r2SCAN+rVV10 run on CuMg2GaS4 in Pmn21 finished: formation energy = -1.16 eV per atom
r2SCAN+rVV10 run on NbSn4Cd3Cu8Te8Se8 in Cm, no. 8 finished: formation energy = -0.28 eV per atom